First-principles data

Mn4Fe3Al (space group Pmmm) by r²SCAN -> incompressibility 104 GPa
CaO6Ta2 (space group P-31m) by r²SCAN+rVV10 -> incompressibility 120 GPa
Ga5PdY (space group P4/mmm) by r²SCAN -> incompressibility 86 GPa
Cu2Mg3Si2 (space group Pbcm) by r²SCAN -> incompressibility 79 GPa